According to WC, K4HgSb2 (#166) has a theoretical minimum direct band gap of 0.893 eV.

At the SOGGA11 level, In3Ga2N4As (#160) shows a V/N of 16.1 Å^3/atom.

According to r2SCAN, ZrNi2Si2 (#139) (+2.4% equibiaxial strain in (001), other strain components zero) (remark: without LO-TO splitting) has a highest-frequency Γ mode without LO–TO splitting of 455 cm⁻¹.

According to HSE06, Hf2W3 (#166) has a C33 of 338.4 GPa, a C44 of 69.34 GPa, a ν_VRH of 0.343, a polycrystalline longitudinal elastic wave velocity vl of 4.210 km s⁻¹, a speed of sound (shear waves, polycrystal) of 2.061 km s⁻¹ and a Debye temperature (elastic) of 264.2 K.

At the PBEsol level, L12-ordered Ni3Co shows a magnetic moment of 0.91 μB/atom. Measurements on Co0.25Ni0.75 (alloy, fcc, Fm-3m) find a saturation moment per atom of 0.876 μB (298 K).

According to r2SCAN+D3(BJ)-ATM, Cs2PdF3Cl (#38) has an εs of 5.1.

According to Stillinger-Weber (force field), CdHg3SSe3 (Pm) has a Hill-averaged shear modulus GH of 22.96 GPa, a Young's modulus (Voigt–Reuss–Hill average) of 60.52 GPa, a maximum phonon frequency at Γ (simulation cell) of 337.7 cm⁻¹, a mixing energy relative to Cd4SSe3 and Hg4SSe3 in the Pm structure of -0.066 meV per atom, a ν_VRH of 0.318 and a polycrystalline longitudinal elastic wave velocity vl of 3.387 km s⁻¹.

According to r2SCAN, Hg5ZnS2Te4 (P3m1) (on the lattice of Cd5ZnS2Te4) (remark: without LO-TO splitting) has a highest-frequency Γ mode without LO–TO splitting of 299 cm⁻¹.

According to PBEsol, PtInSn (#216) has a bulk elastic modulus of 108 GPa.

At the PBEsol level, FrBe2BO3F2 (#155) shows a wavenumber of the lowest-lying optical phonon at the Brillouin zone centre (negative if imaginary) of 61.87 cm⁻¹, an average high-frequency dielectric constant of 2.420, a directionally averaged long-wavelength refractive index of 1.556 and an optical anisotropy Δn (ne − no) of -0.063.

At the PBEsol level, Ti2NbB2 (P4/mbm) (on the lattice of Ti2VB2) shows a density of electronic states g(E) within roughly 0.2 eV on either side of the Fermi level of 0.776 states/eV per atom.

According to r2SCAN, Ag2ZnSiO4 (Pc) (-0.5% uniaxial strain along [001]) (remark: without LO-TO splitting) has a highest-frequency Γ mode without LO–TO splitting of 931 cm⁻¹.